Simulation summary

La₄N₂S₃ (C2/c, No. 15), -1.5% axial strain in the [010] direction / DFT (r2SCAN) / calculated band gap: 2.02 eV
half-Heusler TiIrAs, external pressure of 8 GPa / DFT-PBEsol / calculated band gap: 0.91 eV
K₂TlVSe₄ (I4̄2m, No. 121), uniaxial strain ∥ [001]: +2%, transverse dimensions constant / hybrid DFT (HSE06) / calculated band gap: 2.18 eV
ScRuCo2C (P4/mmm) / hybrid DFT (HSE06) / calculated band gap: 0.00 eV